lanthanum zinc aluminum silicide (LaZnAl2Si) (Fmm2, orthorhombic) was studied in optB88-vdW, where its volume per atom equals 19.6 A^3/atom. MgHgZn2Te4 (P-4m2) was studied in HSE06 hybrid DFT, where its volume per atom equals 31.7 A^3/atom.